Computed values

Compound & Space group & System & Theory & Mean atomic volume [Å3/atom] \\
\hline
Pd5Si2 & C2/c & at 8 GPa & MACE-MPA-0 (machine-learned potential) & 14.2 \\
FeLaSi$_{3}$ & I4mm & - & r²SCAN & 16.9 \\
C$_{3}$In$_{5}$N & P6$_{3}$mc & +0.75% biaxial strain in the (10-10) plane & r²SCAN & 16.9 \\
CaSe$_{2}$Y & R$\bar{3}$m & +3% biaxial strain in the (0001) plane & r²SCAN & 25.6 \\